When a Si vacancy with added 4 H near the interface of pseudomorphic Si0.75Ge0.25 on Si(001) (3.4 Å from interface 1 on the Si side) is calculated with HSE06 hybrid DFT (remark: one site in one model; a nearby site is lower; a lower state of another sort isn't counted; not checked against measurements), the binding energy (positive if bound) relative to 4 separate atoms of interstitial H 6.8 Å into the Si (Fermi level at the VBM of Si0.75Ge0.25) is 7.66 eV and the binding energy (positive if bound) relative to 4 separate atoms of interstitial H 6.8 Å into the Si (Fermi level at mid-gap of Si0.75Ge0.25) is 9.48 eV.